DFT results

According to revTPSS, CdTe (remark: doubtful: it includes the strain energy of another functional's geometry) has a formation enthalpy of -0.35 eV per atom. When it is measured, the formation enthalpy is -100.8 kJ/mol (cubic, 298 K).
According to PET-OMAD-S (machine-learned potential), ScAg2 [I4/mmm] has a formation enthalpy of -0.33 eV per atom.